{"compound": "Rb2Cu2HfTe4", "space_group": "C222", "method": "DFT-r2SCAN", "hole effective mass (harmonic mean over directions) [m₀]": 0.793}